{"formula": "CdSn2I6", "sg": "C2/m", "xc": "r²SCAN+rVV10", "volume [Å³/atom]": 36.4}
{"formula": "GeSiTe₃", "sg": "R3̄", "xc": "r²SCAN+rVV10", "volume [Å³/atom]": 33.3}